DFT results

| compound | space group | system | lab value | method | result |
|---|---|---|---|---|---|
| Pt<sub>3</sub>Co | C2/m | (001) plane strained biaxially by +3.6%, remaining dimensions unchanged | unstrained Pt3Co (Cu3Au type, Pm-3m): ordered moment = 1.64 μB (for Co, atomically ordered) | LDA | density of states within about 0.2 eV of the Fermi level 1.384 states/eV per atom; mean Fermi velocity 2.930 10⁵ m/s; spin polarisation near the Fermi level -35.43 %; largest spin moment on one atom 2.030 μB |
| Sc<sub>2</sub>SbSe | P-6m2 | - | - | PBEsol | density of states within about 0.2 eV of the Fermi level 0.496 states/eV per atom; mean Fermi velocity 4.053 10⁵ m/s; shear modulus (Hill average) 45.60 GPa; Young's modulus (Hill average) 114.3 GPa; elastic constant C11 114.4 GPa; elastic constant C12 43.26 GPa |